tetragonal AgGa2PSe2 (I-4m2), (001) in-plane biaxial strain of +1%, no out-of-plane cell relaxation by hybrid DFT (HSE06) → mean NN distance 2.456 Å, minimum first-shell distance around P 2.389 Å, largest P–ligand distance in the first coordination shell 2.389 Å
orthorhombic WV2C (Cmcm), lattice fixed to that of NbV2C by DFT (r2SCAN) → mean NN distance 2.245 Å, average distance from the W site to its 15 nearest neighbors 2.770 Å
orthorhombic CsPrCdSe3 (Cmcm), (001) in-plane biaxial strain of -3%, no out-of-plane cell relaxation by DFT (PBEsol) → mean NN distance 2.801 Å, minimum first-shell distance around Se 2.588 Å, largest Se–ligand distance in the first coordination shell 2.962 Å
NiTaNb2W4 (C2/m), -3% biaxial strain in the (001) plane, other dimensions held by DFT (r2SCAN) → mean NN distance 2.673 Å, minimum first-shell distance around Ta 2.673 Å, largest Ta–ligand distance in the first coordination shell 2.739 Å
Ti2MnRh2AuGa2 (P-4m2), on the lattice of Ti2MnRh2CuGa2 by DFT (r2SCAN) → mean NN distance 2.566 Å, average distance from the Au site to its 14 nearest neighbors 2.799 Å
monoclinic Mg2Cr2O7 (C2/m), UUD spin structure by DFT (PBEsol) → mean NN distance 1.769 Å
orthorhombic La4PtZn2Pd (Pmm2), lattice fixed to that of La4PtNi2Pd by DFT (r2SCAN) → mean NN distance 2.902 Å, average distance from the Zn site to its 9 nearest neighbors 3.006 Å
trigonal RbPdAu3C6N6 (P312), lattice fixed to that of KPdAu3C6N6 by DFT (r2SCAN) → mean NN distance 1.472 Å, average distance from the Rb site to its 6 nearest neighbors 2.924 Å
trigonal Au3Cu2 (P-3m1), +3.6% strain along [11-20], no Poisson relaxation by DFT (r2SCAN) → mean NN distance 2.606 Å, minimum first-shell distance around Au 2.602 Å, largest Au–ligand distance in the first coordination shell 3.125 Å
tetragonal Mg3BN3 (P4/mmm), (100) in-plane biaxial strain of +1.5%, no out-of-plane cell relaxation by hybrid DFT (HSE06) → mean NN distance 1.763 Å, minimum first-shell distance around Mg 2.042 Å, largest Mg–ligand distance in the first coordination shell 2.273 Å
triclinic Cd2As2O7 (P-1), lattice fixed to that of Mg2As2O7 by DFT (r2SCAN) → mean NN distance 1.751 Å, mean distance between the Cd site and its first-shell neighbors 2.233 Å
rhombohedral Co3Ni (R-3m), (0001) in-plane biaxial strain of +3%, no out-of-plane cell relaxation by DFT (PBEsol) → mean NN distance 2.471 Å, minimum first-shell distance around Co 2.465 Å, largest Co–ligand distance in the first coordination shell 2.521 Å